Computed values

Task: estimate the DFT-r2SCAN result for Zn/Si co-substituted wurtzite GaN with cation-site fractions of 16.7% Zn and 16.7% Si ((0001) film, biaxial strain ε = 0%, one Ga32Zn8Si8N48 quasirandom cell, lowest-lying unconstrained +P to −P path found, 48 f.u.) (remark: not checked against measurements).
Answer: energy barrier for polarization reversal 108.9 meV per formula unit

Q: What does PBEsol ΔSCF on HSE06 geometries give for a Si atom (bonded to 3 O at 1.60 to 1.62 Å and 1 Br at 2.20 Å; bonded to the added Br; 3.2 Å into the amorphous SiO2 from the interface) at a Si dangling bond (backed by three O) with added Br (charge 0; 2.9 Å into the amorphous SiO2 from the interface) in a stack of Si(001)–SiO2 interface (remark: atoms' shifts narrowly missed their lab check; one small model of the interface; the frozen core made Si's shifts 12% too large in test molecules)?
A: The defect-induced shift in the Si 2p binding energy of the same atom is 0.69 eV, the initial-state contribution to the Si 2p core-level shift relative to the same atom without the defect is 0.97 eV and the final-state (screening) contribution to the Si 2p binding energy shift relative to the same atom in the defect-free structure is -0.28 eV.

Task: estimate the HSE06-D3(BJ)//r2SCAN+rVV10 result for the reaction O-H* + Sn(NEtMe)4 → O-Sn(NEtMe)3* + HNEtMe (first ligand exchange) on hydroxylated rutile SnO2(110) at terminal and bridging OH coverages of 4.7 and 4.7 per nm² (1.29 nm² surface cell) (remark: not checked against measurements; sensitive to the slab's thickness).
Answer: reaction energy for the lowest-energy site found, between separated reactants and separated products -1.40 eV

Task: estimate the DFT-r2SCAN result for a sodium dopant on a germanium site (Na_Ge) in zinc-blende Ge0.5Si0.5.
Answer: Na–Si nearest-neighbour bond length for charge 0 2.80 Å and Δr(Na) from the lattice site, q = 0 1.08 Å

Task: estimate the HSE06-D3(BJ) result for the band of the Si-O stretch of OH bonded to Si (mixed with the antisymmetric Si-O stretch of OH bonded to Si; bend of OH bonded to Si; the higher in wavenumber of 2 such; one mode per cell) on amorphous SiO2 with 4.1 OH/nm² (cell area 1.5 nm²) (remark: such values missed their lab check in r2SCAN+rVV10; one small patch, and a learned potential made the glass).
Answer: harmonic frequency 1070 cm^-1

Task: estimate the harmonic transition-state theory on optB88-vdW//rev-vdW-DF2 result for the reaction Co(tmeda)(C2H5)Cl* → Co(tmeda)Cl* + C2H5* on Co(0001) (tmeda: tetramethylethylenediamine) (remark: the same calculation in rev-vdW-DF2 missed its lab check on barriers; the path may rise further; the barrier may be far too high, as the path may not begin at the reactant's lowest pose; only an estimate, as no saddle converged).
Answer: log₁₀ of the forward rate constant k_f (s⁻¹) at 200 °C 1.3, log₁₀ of the forward rate constant k_f (s⁻¹) at 300 °C 3.0 and log₁₀ of the forward rate constant k_f (s⁻¹) at 400 °C 4.2

Task: estimate the harmonic transition-state theory on rev-vdW-DF2 result for the reaction TiO(CH3CH(CH3)O)2* → Ti(CH3CH(CH3)O)2* + O* on N/Ti-terminated TiN(100) (remark: this method missed its lab check on barriers).
Answer: log₁₀ of the forward rate constant k_f (s⁻¹) at 200 °C -14.5, log₁₀ of the forward rate constant k_f (s⁻¹) at 300 °C -9.6, log₁₀ of the forward rate constant k_f (s⁻¹) at 400 °C -6.1 and 300 °C reverse rate constant per site at unit coverages, log10(k/s⁻¹) 6.0

Task: estimate the DFT-r2SCAN result for Y_i in amorphous Ti47N33O20 (atom relaxed after insertion at the largest voids, unweighted mean over sites) (remark: a learned potential made the glass).
Answer: Bader charge of Y at the transition state of the easiest hop 1.97 e, Y Bader volume in the transition state for the lowest-barrier migration hop 12.8 Å³, Y magnetic moment at the saddle point of the easiest hop 0 μB and nearest-neighbor distance of Y at the saddle point of the lowest-barrier hop 2.15 Å